DFT results

## Hg₃BeSe₄ (#121)
r2SCAN+rVV10 results
G: 19 GPa
tensile modulus: 50 GPa

## Sc8CN3 (R-3m)
r2SCAN+rVV10 results
G: 62 GPa
tensile modulus: 155 GPa

## Ti₇ReCo₁₆Ge₈ (#225)
r2SCAN meta-GGA results
G: 93 GPa
tensile modulus: 243 GPa

## Nb₁₅SiB₁₆ (#35)
r2SCAN meta-GGA results
G: 185 GPa
tensile modulus: 450 GPa